{"compound": "SnZnTi₂", "space_group": "I4/mmm", "method": "MACE-MPA-0 (machine-learned potential)", "bulk modulus [GPa]": 114}
{"compound": "Na₂H₄O₂BrI", "space_group": "Pmm2", "method": "DFT-PBEsol", "bulk modulus [GPa]": 18}